[DFT (r2SCAN)] Cu in place of Si at the B20 CoSi(001) ∥ O-terminated α-quartz SiO2(0001) coincidence interface, substituting for Si 1.7 Å from the interface plane, one solute atom per 1.54 nm², matched at 8:7 surface cells, rotated by 0°, SiO2 strained by 2.9% and 1.8% (remark: not checked against measurements; an idealized interface, with no sites tried inside the SiO2; the partner has distorted; r2SCAN probably overstates its magnetism; the host has moments that may be an artifact; the interface was relaxed in a higher electronic state): energy of the segregated solute minus that of the solute on a substitutional site in bulk CoSi = -0.96 eV